Pt$_{9}$Sc$_{2}$Y (P4/mmm), neutral point defect v$_\text{Pt}$ (site 3 of 4), 24-site supercell, all Δμ = 0 relative to the elemental phases
functional: MACE-MPA-0 (machine-learned potential)
E$_{f}$: 2.00 eV

Pt$_{2}$Nb$_{3}$Ti$_{3}$ (R32)
functional: SOGGA
calculated band gap: 0.00 eV

VCo2Ga3 (P4/mmm)
functional: r²SCAN+rVV10
electronic DOS in a window of about ±0.4 eV centered on the Fermi energy: 0.562 states/eV per atom

PdCr$_{2}$Te$_{6}$ (P$\bar{3}$1m), two-dimensional crystal, 2 layers thick
functional: DFT (r2SCAN)
WF: 5.22 eV

Zn$_{3}$Cu$_{2}$Y (P6/mmm), point defect Pt$_\text{Cu}$, 1/12 substitution
functional: DFT (PBEsol)
substitutional energy: -1.24 eV

ZnRu$_{2}$V (Fm$\bar{3}$m)
functional: hybrid DFT (HSE06)
electronic DOS in a window of about ±0.2 eV centered on the Fermi energy: 0.637 states/eV per atom
average Fermi velocity: 4.413 10⁵ m/s

Pb$_{3}$SnZn$_{2}$Rh$_{8}$Fe$_{2}$ (I4/mmm)
functional: BEEF-vdW
electronic DOS in a window of about ±0.4 eV centered on the Fermi energy: 0.631 states/eV per atom
degree of spin polarisation around E$_{F}$: -51.06 %
max. atomic spin moment m$_{s}$: 3.085 μB

MoTa$_{2}$N$_{3}$ (P$\bar{6}$m2), neutral point defect Mo$_\text{Ta}$, 24-site supercell, all Δμ = 0 relative to the elemental phases
functional: revTPSS
remark: doubtful: it includes the strain energy of another functional's geometry
E$_{f}$: 1.47 eV